We ran AM05 on In$_{4}$Al$_{2}$Ca$_{3}$ in C2/m, #12 and found that its D(E) averaged from about 0.2 eV below to about 0.2 eV above E$_{F}$ is 0.447 states/eV per atom.